{"compound": "the reaction 2 Rh(acac)(CO)2(g) + 11 AlH3(N(CH3)3)(g) → Rh2Al9(s) + 2 AlH2(acac)(g) + 11 N(CH3)3(g) + 4 CO(g) + 29/2 H2(g)", "system": "acac: acetylacetonate", "method": "optB88-vdW//rev-vdW-DF2", "remark": "this method missed its lab check, putting depositions too far uphill", "electronic reaction energy [eV]": -3.66, "reaction free energy with each gas at 1 bar (200 °C) [eV]": -15.39, "reaction free energy with each gas at 1 bar (300 °C) [eV]": -17.64, "reaction free energy with each gas at 1 bar (400 °C) [eV]": -19.91}